Simulation summary

Calculations on the (100) surface of Pt3Pd7 (space group C2/m) (6.9 Å film) with MS-PBEl (remark: doubtful) yield an electronic density of states near the Fermi level (within about 0.2 eV) of 1.755 states/eV per atom. With DFT-PBEsol, we obtain for the (010) surface of LuO2 (space group C2/m) (5.3 Å film) a surface energy per unit area of 1.6 J/m^2.